DFT results

At the LDA level, perovskite CaTiO3 with 1 La for Ca and 1 Al for Ti in 8 formula units (one quasi-random cell, stress-free, space group P1, pseudocubic axes a ≤ b ≤ c) (remark: not checked against measurements; the perovskite cell's tilts and polarity may come from its cation order) shows a mean interoctahedral B–X–B bond angle of 155.0 deg and a largest deviation of α, β or γ from 90° of 0.8 deg.
According to LDA, Ruddlesden-Popper-type Sr5Hf4O13 (orthorhombic Cmc2_1, stress-free, axes of the undistorted Ruddlesden-Popper cell, a ≤ b) (remark: not checked against measurements) has a mean interoctahedral B–X–B bond angle of 156.3 deg and a largest deviation of α, β or γ from 90° of 0.2 deg.
According to r²SCAN+rVV10, perovskite-type CaTiO3 in which neodymium replaces 2 of the calcium atoms and aluminum replaces 2 of the titanium atoms in 8 formula units (1 SQS cell, unstressed, sp. gr. Pm, a_pc ≤ b_pc ≤ c_pc) (remark: not checked against measurements; the perovskite cell's tilts and polarity may come from its cation order) has a mean interoctahedral B–X–B bond angle of 156.8 deg and a largest deviation of α, β or γ from 90° of 0.6 deg.